## RhPt$_{2}$Sn$_{4}$ (C2/m)
vdW-DF2 results
density of states N(E) averaged over approximately E$_{F}$ ± 0.4 eV: 0.369 states/eV per atom

## Y5RhAu4 (P4/mmm), (110) surface, 9.9 Å film
DFT-HSE06 results
remark: doubtful
density of states N(E) averaged over approximately E$_{F}$ ± 0.2 eV: 0.597 states/eV per atom

## CrPt$_{5}$P (P4/mmm), point defect V$_{Pt}$ (q = 0) (11-fold site), 28-atom cell
DFT-r2SCAN results
density of states N(E) averaged over approximately E$_{F}$ ± 0.4 eV: 0.640 states/eV per atom
spin polarization near E$_{F}$: 61.34 %
net μ$_{spin}$ per cell: 13.77 Bohr magnetons
highest spin moment of any atom: 3.458 Bohr magnetons

## Hf2N2O (I4/mmm), As substituting for O, 1 in 5
PBEsol+SOC results
net μ$_{spin}$ per cell: 1 Bohr magnetons
highest spin moment of any atom: 0.319 Bohr magnetons
largest magnitude of the atomic orbital moment μ$_{L}$: 0.236 Bohr magnetons